- silicon and tin co-doped ZrO2, monoclinic P21/c polymorph, 6.25% and 6.25% of cation sites respectively, stress-free, one quasi-random Zr28Si2Sn2O64 cell: HSE06 on r²SCAN+rVV10 geometries (remark: not checked against measurements; the monoclinic phase is strongly distorted; a more distorted form of the stress-free monoclinic phase is lower) calculated VBM–CBM gap (counting any defect levels) 5.27 eV
- cubic (B1) AlN with 2.08% cation-site Si and 2.08% anion-site C substitution, stress-free, one quasi-random Al47SiCN47 cell: DFT (LDA) (remark: the same calculation in HSE06 missed its lab check) calculated VBM–CBM gap (counting any defect levels) 3.91 eV
- layered perovskite Sr4Ti3O10 (Ruddlesden-Popper) with 1 La in place of Sr and 1 Sc in place of Ti for every 2 formula units, lowest arrangement found, stress-free, space group P1: r²SCAN+rVV10 (remark: not checked against measurements; the Ruddlesden-Popper cell can't hold tilts that may lower it) calculated VBM–CBM gap 2.36 eV
- single-layer NbOI2-type NbOClI in which Cl and I occupy alternate bridge sites and each short metal pair straddles a bridging Cl, relaxed from a polar start: DFT (PBEsol) (remark: not checked against measurements) calculated VBM–CBM gap 0.71 eV